C3NbTaTi (P-3m1, no. 164), P-3m1 ordering, 0% unlike pairs
functional: PET-OMat-S (machine-learned potential)
volume: 11.0 Å³ per atom

EuSe2Zn (R-3m, no. 166)
functional: DFT-PBE
volume: 24.2 Å³ per atom

N6Nb5Ta (P-62m, no. 189), under biaxial strain of -1.6% in the (0001) plane
functional: CHGNet 0.3.0 (machine-learned potential)
volume: 10.7 Å³ per atom

Ge3Si3N8 (Cc), at 20 GPa
functional: DFT-PBE
volume: 10.6 Å³ per atom